DFT results

Crystal; Symmetry; Method; Remark; Average electron effective mass [m_e]
magnesium cadmium zinc selenide Mg₃CdZn₂Se₆; P1; vdW-DF2; -; 0.12
BeZn4Se2Te3; Cm; r2SCAN+rVV10; -; 0.14
ordered Ga₀.₂₅Al₀.₇₅As₀.₅Sb₀.₅; Cm; DFT-LDA; -; 0.10
cubic double perovskite MnSr₂TeO₆; -; r2SCAN meta-GGA; not the ground state; 0.34